| Crystal | Case | Functional | Remark | Result |
|---|---|---|---|---|
| chlorine-terminated Si(001)-2×1 surface with SB steps in the rebonded configuration | reaction GeH2(g) + Cl* → GeH2Cl* (insertion in a surface bond) at a surface Si atom that is rebonded to a step, surface supercell of 4.73 nm² | RPBE//r²SCAN+rVV10 | not checked against measurements | binding energy before reaction (negative if bound) -0.48 eV; reaction energy from separated reactants to product -1.33 eV |
| α-cristobalite SiO$_2$(101) terminated by 4.9 non-geminal single silanol groups per nm² | reaction Mg-O-H* + Hf(NMe2)4 → Mg-O-Hf(NMe2)3* + HNMe2 (next cycle's ligand exchange; following O-H* + MgCp2 → O-Mg(C5H5)* + CpH and then O-Mg(C5H5)* + H2O → O-Mg(OH)* + CpH; the grafted Mg is bonded to two O and one OH of the surface), surface supercell of 1.63 nm² | rev-vdW-DF2//r²SCAN+rVV10 | not checked against measurements; other bonds change too; the reference surface relaxed to a lower form | binding energy before reaction (negative if bound) -1.54 eV |
| clean GaAs(111)B-2×2 | reaction Al(CH3)3(g) → Al(CH3)2* + CH3* (dissociative adsorption) at two atoms of one trimer (bare As and bare As), 1.66 nm² cell | RPBE//r²SCAN+rVV10 | not checked against measurements | binding energy before reaction (negative if bound) 0.18 eV; reaction energy from separated reactants to product 0.17 eV |
| H-Ge(111) surface with each top Ge atom singly terminated | etch step (*Ge)3GeH + HF(g) → (*Ge)2GeHF + *GeH (HF breaking the Ge-Ge back bond), in-plane cell area of 1.25 nm² | HSE06-D3(BJ)//r²SCAN+rVV10 | not checked against measurements | binding energy of the reactant to the surface (negative if bound) -0.15 eV; product energy relative to the separated reactants 0.75 eV |
| Si$_{0.5}$Ge$_{0.5}$(100) 2×1 with a single Cl bonded to each dimer atom | etch step (*Ge)(*Si)SiCl2 + Cl(g) → (*Si)SiCl3 + *Ge• (Cl• breaking the Si-Ge back bond, from the Si side; once the site has reacted with 1 Cl2), cell area 1.22 nm² | r²SCAN+rVV10 | not checked against measurements; includes the strain of a crowded layer; one random arrangement of the alloy; without the halogen atom's spin-orbit coupling | initial-state adsorption energy E$_{ads}$ (negative values indicate binding) -0.36 eV |
| fluorine-passivated wurtzite ZnO(10$\bar{1}$0) with 11.9 fluorine atoms per nm² | ligand transfer F* + SiCl4 → Cl* + SiFCl3, which hands Cl to a top Zn atom (originally bonded to 4 F and 1 O), cell area 1.34 nm² | ωB97M-V//r²SCAN+rVV10 | not checked against measurements; the surface is metastable, as it has a lower form | initial-state adsorption energy E$_{ads}$ (negative values indicate binding) -0.53 eV; E$_{rxn}$, isolated reactants to isolated products -1.05 eV; energy change from the separated reactants to the products as adsorbed, desorption not included -1.50 eV; reaction energy of the product desorption step 0.45 eV |
| otherwise H-covered 4H-SiC(0001) | reaction CH3Cl(g) → CH3* + Cl* (dissociative adsorption) at two neighbouring top atoms (bare Si and bare Si), surface supercell of 0.98 nm² | HSE06-D3(BJ)//r²SCAN+rVV10 | not checked against measurements; its electronic state is in doubt | binding energy before reaction (negative if bound) -0.48 eV; reaction energy from separated reactants to product -5.11 eV |
| H-precovered GaN(0001), reaction site excepted | reaction GaH(g) + NH2* → NH(GaH2)* (insertion in a surface bond) at a surface Ga atom, θ_H = 0.75 ML, neighbouring Ga site occupied by H, cell area 1.05 nm² | rev-vdW-DF2//r²SCAN+rVV10 | not checked against measurements; the surface rearranged as it relaxed | binding energy before reaction (negative if bound) -2.64 eV; reaction energy from separated reactants to product -1.71 eV |
| hydroxylated monoclinic HfO2(-111), with 2.3 terminal OH and 2.3 bridging OH per nm² | reaction O-H* + AlMe2(OiPr) → O-AlMe(OiPr)* + CH4 (first ligand exchange), 1.31 nm² cell | r²SCAN+rVV10 | not checked against measurements | initial-state adsorption energy ΔE$_{ads}$ (negative if energetically favourable) -3.38 eV; E(separated products) − E(separated reactants) -4.26 eV; reaction energy from separated reactants to separated products at the most favorable site found -4.32 eV; net energy change for adsorption plus surface reaction, starting from separated reactants and excluding product desorption -4.60 eV; energy cost of releasing the product molecule from the surface into the gas phase 0.34 eV |
| bare monoclinic WO3(001) | reaction MoO2Cl2 → MoO2Cl* + Cl* (dissociative adsorption), 1.08 nm² cell | ωB97M-V//r²SCAN+rVV10 | not checked against measurements | binding energy before reaction (negative if bound) -1.13 eV; reaction energy from separated reactants to product -0.74 eV |
| amorphous Ta2O5 with 4.7 OH per nm² | reaction O-H* + Ta(NMe2)5 → O-Ta(NMe2)4* + HNMe2 (first ligand exchange), 1.27 nm² cell | HSE06-D3(BJ)//r²SCAN+rVV10 | not checked against measurements; one patch of a glass that a learned potential made | binding energy before reaction (negative if bound) -1.50 eV; energy of reaction between isolated reactants and isolated products -1.98 eV; reaction energy at the most stable site found, from separated reactants to separated products -2.16 eV; E$_{rxn}$ with the gaseous product still adsorbed, relative to the separated reactants -2.84 eV; E$_{des}$ (product) 0.86 eV |
| hydroxylated rutile SnO2(110), with 4.7 terminal OH and 4.7 bridging OH per nm² | reaction O-InMe2* + H2O → O-InMe(OH)* + CH4 (co-reactant's ligand exchange; following O-H* + InMe3 → O-InMe2* + CH4; the grafted In is bonded to one O and one OH of the surface), 1.29 nm² cell | RPBE//r²SCAN+rVV10 | not checked against measurements; sensitive to the slab's thickness | binding energy before reaction (negative if bound) -0.30 eV; energy of reaction between isolated reactants and isolated products -0.90 eV; E$_{rxn}$ with the gaseous product still adsorbed, relative to the separated reactants -0.82 eV; E$_{des}$ (product) -0.08 eV |
| hydroxylated β-Ga2O3(010), with 5.8 terminal OH and 5.8 bridging OH per nm² | reaction OH* + aniline → NHPh* + H2O (surface group's replacement), 1.37 nm² cell | ωB97M-V//r²SCAN+rVV10 | not checked against measurements | binding energy before reaction (negative if bound) -1.35 eV; energy of reaction between isolated reactants and isolated products 0.16 eV; reaction energy at the most stable site found, from separated reactants to separated products 0.10 eV; E$_{rxn}$ with the gaseous product still adsorbed, relative to the separated reactants -0.36 eV; E$_{des}$ (product) 0.52 eV |
| clean (110) surface of InAs | reaction SiMe3(NMe2) → SiMe3* + NMe2* (dissociative adsorption), surface supercell of 1.57 nm² | HSE06-D3(BJ)//r²SCAN+rVV10 | not checked against measurements | binding energy before reaction (negative if bound) -1.23 eV; reaction energy from separated reactants to product -0.59 eV |